When *RhH(PF3)4 → *Rh(PF3)4 + *H on CO*-precovered Rh(111), 5.7 CO* nm⁻² (cell cross-section 1.57 nm^2) is calculated with r2SCAN+rVV10//rev-vdW-DF2 (remark: the same calculation in rev-vdW-DF2 missed its lab check on clean surfaces' barriers; the slab's lower magnetic state isn't used), the activation energy (E_a) relative to the adsorbed reactant state is 0.19 eV.
When the step Al(CH3)2I* → Al(CH3)I* + CH3* on the (001) surface of η2-CuAl (b < c < a) with Al/Cu termination is calculated with optB88-vdW//rev-vdW-DF2 (remark: the same calculation in rev-vdW-DF2 missed its lab check), the activation energy (E_a) relative to the adsorbed reactant state is 0.17 eV and the apparent activation barrier, referenced to the gas-phase reactant is -1.62 eV.
When the reaction Mo((CH3)3CN)2(N(CH3)2)2* → Mo((CH3)3CN)(N(CH3)2)2* + (CH3)3CN* on Mo(321) precovered with 5.4 Al per nm² (1.67 nm² cell) is calculated with RPBE//rev-vdW-DF2 (remark: the reactant is unbound in this method, so this means little), the activation energy (E_a) relative to the adsorbed reactant state is 0.05 eV.
When the reaction Ir(cod)(Cp)* → Ir(cyclo[CCHCHCHCH])(cod)* + H* on Ir(111) precovered with 7.4 O per nm² (1.61 nm² cell, cod: 1,5-cyclooctadiene) is calculated with optB88-vdW//rev-vdW-DF2 (remark: the same calculation in rev-vdW-DF2 missed its lab check on clean surfaces' barriers; the barrier may be too high, as the path starts above the reactants' lowest state), the activation energy (E_a) relative to the adsorbed reactant state is 0.94 eV and the coverage-induced shift of the transition-state energy from its clean-surface value, both relative to the gas phase is 0.54 eV.
We ran rev-vdW-DF2 on *N2H4 → *NH2NH + *H on PF3*-precovered Ru(0001), 2.9 PF3* nm⁻² (cell cross-section 1.02 nm^2) (remark: this method missed its lab check on clean surfaces' barriers) and found that its activation energy (E_a) relative to the adsorbed reactant state is 1.01 eV, its E_a,rev (from separately adsorbed products) is 1.59 eV and its coverage-induced shift of the transition-state energy from its clean-surface value, both relative to the gas phase is -0.15 eV.
When the reaction Ru(acac)2(CO)2* → Ru(CH3C(O)CC(CH3)O)(acac)(CO)2* + H* on Al-terminated RuAl(100) precovered with 2.5 CH3 per nm² (1.61 nm² cell, acac: acetylacetonate) is calculated with optB88-vdW//rev-vdW-DF2 (remark: the same calculation in rev-vdW-DF2 missed its lab check on clean surfaces' barriers; the barrier may be far too high, as the path may not begin at the reactant's lowest pose), the activation energy (E_a) relative to the adsorbed reactant state is 1.61 eV.